Simulation summary

When SrTaNO$_2$ [Pmc2$_1$, orthorhombic] is calculated with DFT-HSE06, the calculated E$_{gap}$ is 2.28 eV. Experiment gives SrTaNO2 (I4/mcm) an optical gap of 2.1 eV (powder, diffuse reflectance onset).
We ran DFT-HSE06 on HCoOCl [P6$_3$mc, hexagonal] (parallel spins) and found that its calculated E$_{gap}$ is 3.74 eV.
We ran DFT-PBEsol on TaNbMn$_2$Cr$_2$ [Imm2, orthorhombic] (lattice parameters set to TaNbV$_2$Cr$_2$ values) and found that its calculated E$_{gap}$ is 0.00 eV.
When AgCu [P4/mmm, tetragonal] (+1% [100] uniaxial strain) is calculated with MN12-SX, the calculated E$_{gap}$ is 0.00 eV.
We ran DFT-HSE06 on Ag$_6$SeO$_6$ [R$\bar{3}$, rhombohedral] (biaxial ε$_∥$ = -2%, (11$\bar{2}$0) plane) and found that its calculated E$_{gap}$ is 0.93 eV.
We ran HISS on Mo$_4$AuGeC$_2$ [P$\bar{6}$m2, hexagonal] (uniaxial [11$\bar{2}$0] strain of -2.4%, laterally clamped) and found that its calculated E$_{gap}$ is 0.00 eV.
We ran DFT-r2SCAN on Mo$_5$Al$_2$C$_2$N [R$\bar{3}$m, rhombohedral] (under an applied pressure of 5 GPa) and found that its calculated E$_{gap}$ is 0.00 eV.
We ran r²SCAN+rVV10 on RaSrSTe [R3m, rhombohedral] (lattice parameters set to BaSrSTe values) and found that its calculated E$_{gap}$ is 1.93 eV.
When Ta$_2$TiWCo$_8$ [P$\bar{4}$m2, tetragonal] (under an applied pressure of 6 GPa) is calculated with N12, the calculated E$_{gap}$ is 0.00 eV.
We ran DFT-PBEsol on Cs$_2$HfBr$_5$I [I4mm, tetragonal] (biaxial ε$_∥$ = -1%, (110) plane) and found that its calculated E$_{gap}$ is 2.55 eV.
We ran DFT-HSE06 on Fe$_3$Cu$_5$ [P2/m, monoclinic] (under an applied pressure of 16 GPa) and found that its calculated E$_{gap}$ is 0.00 eV.
We ran DFT-HSE06 on Zr3TiO [Pm-3m] and found that its calculated E$_{gap}$ is 0.00 eV.